DFT results

m-hafnium oxide, Ti<sub>i</sub>, spin-polarized, total moment 0 μB at charge state 0 and 1 μB at charge state -1 by r²SCAN (remark: the spin is unsure; a lower electronic state was found; the host also self-traps holes; such values missed their lab check) -> emission bandwidth at 0 K for hole capture by a center of charge -1 0.40 eV